When the polar o-phase of ZrO₂ (space group Pca2_1) doped with Mo at 12.5% of cation sites and charge-balanced by vacancies on 6.25% of cation sites (unstressed, disorder represented by a single Zr₂₆Mo₄O₆₄ quasirandom cell) is calculated with r2SCAN+rVV10, the mean Bader charge of Mo is 2.82 e, the mean Bader charge of Zr is 2.69 e and the mean Bader charge of O is -1.27 e.
We ran r2SCAN+rVV10 on Mo-doped monoclinic Hf₀.₅Zr₀.₅O₂ (P21/c) with 12.5% of cation sites doped and charge-compensating cation vacancies on 6.25% of cation sites (unstressed, disorder represented by a single Zr₁₄Hf₁₂Mo₄O₆₄ quasirandom cell) and found that its mean Bader charge of Mo is 2.82 e, its mean Bader charge of Hf is 2.72 e, its mean Bader charge of Zr is 2.68 e and its mean Bader charge of O is -1.27 e.